{"formula": "gas-phase reaction Co(triaz)3 → Co(triaz)2 + triaz", "case": "triaz: 1,3-diisopropyltriazenido", "xc": "r²SCAN-D4//PBE0-D3(BJ)", "remark": "not checked against measurements; the functionals disagree widely; a ground state's spin is unsure", "BDE at 298 K [kJ mol⁻¹]": 239.4}
{"formula": "gas-phase reaction LaCp2(NCO) → LaCp2 + NCO", "xc": "ωB97M-V//PBE0-D3(BJ)", "remark": "not checked against measurements", "BDE at 298 K [kJ mol⁻¹]": 519.4, "ΔG_rxn at 298 K and 1 bar [kJ mol⁻¹]": 480, "ΔG_rxn at 500 K and 1 bar [kJ mol⁻¹]": 450, "ΔG_rxn at 700 K and 1 bar [kJ mol⁻¹]": 420}
{"formula": "gas-phase reaction BH2 → BH + H", "xc": "ωB97M(2)//PBE0-D3(BJ)", "remark": "not checked against measurements", "BDE at 298 K [kJ mol⁻¹]": 349.2}
{"formula": "the gas-phase reaction AlHEt2 → AlHEt + Et", "xc": "ωB97M-V//PBE0-D3(BJ)", "remark": "not checked against measurements", "BDE at 298 K [kJ mol⁻¹]": 327.9, "ΔG_rxn at 298 K and 1 bar [kJ mol⁻¹]": 274, "ΔG_rxn at 500 K and 1 bar [kJ mol⁻¹]": 235, "ΔG_rxn at 700 K and 1 bar [kJ mol⁻¹]": 196}
{"formula": "gas-phase reaction AuCl(NH3) → AuCl + NH3", "xc": "CCSD(T)//PBE0-D3(BJ)", "BDE at 298 K [kJ mol⁻¹]": 191.8}
{"formula": "gas-phase reaction GaCl2(OtBu) → GaCl2 + OtBu", "xc": "ωB97M(2)//PBE0-D3(BJ)", "remark": "not checked against measurements", "BDE at 298 K [kJ mol⁻¹]": 374.9}
{"formula": "gas-phase reaction TaH5 → TaH4 + H", "xc": "PBE0-D3(BJ)", "remark": "not checked against measurements", "BDE at 298 K [kJ mol⁻¹]": 255.8, "entropy change of the reaction at 298 K and 1 bar [J/(mol K)]": 105}
{"formula": "gas-phase reaction GaMe3(CO) → GaMe3 + CO", "xc": "ωB97M(2)//PBE0-D3(BJ)", "remark": "this method missed its lab check", "BDE at 298 K [kJ mol⁻¹]": 16.5}
{"formula": "gas-phase reaction Si(OMe)3(hfac) → Si(OMe)3 + hfac", "case": "hfac: hexafluoroacetylacetonato", "xc": "ωB97M-V//PBE0-D3(BJ)", "remark": "not checked against measurements", "BDE at 298 K [kJ mol⁻¹]": 472.3, "ΔG_rxn at 298 K and 1 bar [kJ mol⁻¹]": 408, "ΔG_rxn at 500 K and 1 bar [kJ mol⁻¹]": 362, "ΔG_rxn at 700 K and 1 bar [kJ mol⁻¹]": 317}
{"formula": "gas-phase reaction Ru(tfac)2 → Ru(tfac) + tfac", "case": "tfac: trifluoroacetylacetonato", "xc": "r²SCAN-D4//PBE0-D3(BJ)", "remark": "not checked against measurements; a ground state's spin is unsure", "BDE at 298 K [kJ mol⁻¹]": 462.3}
{"formula": "gas-phase reaction CdMe2 → CdMe + Me", "xc": "ωB97M-V//PBE0-D3(BJ)", "remark": "this method missed its lab check; may be wrong, to judge by measurements", "BDE at 298 K [kJ mol⁻¹]": 270.3, "ΔG_rxn at 298 K and 1 bar [kJ mol⁻¹]": 225, "ΔG_rxn at 500 K and 1 bar [kJ mol⁻¹]": 192, "ΔG_rxn at 700 K and 1 bar [kJ mol⁻¹]": 160}
{"formula": "gas-phase reaction V(OSiMe3)4 → V(OSiMe3)3 + OSiMe3", "xc": "PBE0-D3(BJ)", "remark": "not checked against measurements", "BDE at 298 K [kJ mol⁻¹]": 396.2, "entropy change of the reaction at 298 K and 1 bar [J/(mol K)]": 224}
{"formula": "gas-phase reaction GeCl3(NHEt) → GeCl3 + NHEt", "xc": "PBE0-D3(BJ)", "remark": "not checked against measurements", "BDE at 298 K [kJ mol⁻¹]": 310.0, "entropy change of the reaction at 298 K and 1 bar [J/(mol K)]": 180}
{"formula": "the gas-phase reaction Pt(vtms)(CO)3 → Pt(vtms)(CO)2 + CO", "case": "vtms: vinyltrimethylsilane", "xc": "ωB97M-V//PBE0-D3(BJ)", "remark": "not checked against measurements", "BDE at 298 K [kJ mol⁻¹]": 5.3, "ΔG_rxn at 298 K and 1 bar [kJ mol⁻¹]": -37, "ΔG_rxn at 500 K and 1 bar [kJ mol⁻¹]": -68, "ΔG_rxn at 700 K and 1 bar [kJ mol⁻¹]": -97}
{"formula": "gas-phase reaction Y(dmp)3 → Y(dmp)2 + dmp", "case": "dmp: 3-dimethylaminopropyl", "xc": "r²SCAN-D4//PBE0-D3(BJ)", "remark": "not checked against measurements; the functionals disagree widely", "BDE at 298 K [kJ mol⁻¹]": 306.7}
{"formula": "gas-phase reaction GaF2Cl → GaF2 + Cl", "xc": "CCSD(T)//PBE0-D3(BJ)", "remark": "not checked against measurements", "BDE at 298 K [kJ mol⁻¹]": 403.7}